| Crystal | Space group | System | Functional | Remark | Result | measured |
|---|---|---|---|---|---|---|
| Al2 Ca1 Hf1 O6 | Imm2 | +1.2% uniaxial strain along [100] | HSE06@PBE | - | theoretical band gap 6.05 eV | - |
| NbF5 | I4/m | on the lattice of BiF5 | HSE06@PBE | - | theoretical smallest direct gap 7.162 eV | - |
| O8 Ti3 Zr1 | P2 | +1.6% uniaxial strain along [001], other dimensions held | GFN1-xTB (tight binding) | doubtful | electron effective mass 4.23 electron masses | - |
| Sn1 Te4 V1 | P3m1 | spins ferromagnetic | r²SCAN | - | magnetic moment 0.27 μB per atom | - |
| Al1 Ga1 La2 O6 | C2/m | - | PBE | - | formation energy -2.92 eV per atom | - |
| Al2Ga4P3As3 | P1 | -2% uniaxial strain along [010] | r²SCAN | - | lattice constant a 6.814 Å; lattice constant b 6.680 Å; lattice constant c 6.845 Å; density 4.223 g/cm³; mean distance to the nearest neighbour 2.377 Å; shortest distance from As to its first shell of neighbours 2.409 Å | - |
| C3 Hf1 Ta2 | I4/mmm | +0.8% uniaxial strain along [100] | PBEsol | - | density of states within about 0.2 eV of the Fermi level 0.287 states/eV per atom; energy relative to the unstrained cell 1.072 meV/atom; uniaxial stress, positive in tension 3.692 GPa | - |
| forsterite (magnesium orthosilicate) | Pnma | - | HSE06@PBE | - | theoretical band gap 6.73 eV | optical gap 7.5 eV (forsterite, single crystal, onset of absorption, possibly excitonic, band gap may be higher, optical transmission) |
| Ga2 N1 Sb1 | P-4m2 | - | PBE | - | volume 19.6 Å³ per atom | - |
| Bi1 In2 Sb1 | P4mm | -1.2% biaxial strain in the (110) plane | PBE+D3(BJ) | - | theoretical band gap 0.00 eV | - |
| MgSiN2 | P3m1 | on the lattice of MgGeN2 | MACE-MPA-0 (machine-learned potential) | - | lowest optical phonon at the zone centre (negative if imaginary) 206.3 cm⁻¹ | - |
| Se7 Ta2 Te1 W2 | P3m1 | - | r2SCAN+rVV10 | doubtful: it includes the strain energy of another functional's geometry | formation energy -0.68 eV per atom | - |
| Ga2 In1 P3 | P3m1 | - | PBEsol | - | volume 21.8 Å³ per atom | - |
| Ge2SSe | P21/m | - | GLLB-SC | - | electron effective mass 0.27 electron masses | - |
| ideal beta-cristobalite GeO2 | Fd-3m | - | r²SCAN | - | theoretical smallest direct gap 3.256 eV | GeO2 (rutile, P42/mnm): band gap 4.68 eV |
| S1 Te3 Zn4 | Pmm2 | - | Stillinger-Weber (force field) | - | volume 26.1 Å³ per atom | - |